Calculated properties

amorphous-phase InGaZnO$_{4}$, O atom (bonded to 2 In, 1 Ga and 1 Zn; 2.01 Å from the defect) at interstitial H (charge +1; as a hydroxyl; nearest metals Zn at 2.2 Å, In at 2.5 Å, In at 2.6 Å, Ga at 2.6 Å and In at 2.7 Å); HSE06 on r2SCAN geometries (remark: such values missed their lab check; a learned potential made the glass); ¹⁷O C_Q 4.57 MHz